Sn3S2Se4 (Cm), sheet, 2 layers | HSEsol | calculated band gap 1.3 eV
HfTi$_{2}$VO$_{8}$ (P$\bar{1}$) | PW91 (remark: doubtful) | mean density of states in a window of roughly ±0.4 eV centred on E$_{F}$ 0.283 states/eV per atom | degree of spin polarisation around E$_{F}$ 90.45 %
PdNiSi$_{2}$ (P2$_{1}$/m) | DFT-PBE | mean density of states in a window of roughly ±0.2 eV centred on E$_{F}$ 0.327 states/eV per atom
HfO$_{2}$ (P4$_{2}$/nmc), neutral vacant hafnium site (Va$_\text{Hf}$), 24-atom cell, Hf-rich | DFT-r2SCAN | formation energy E$_{f}$ 17.1 eV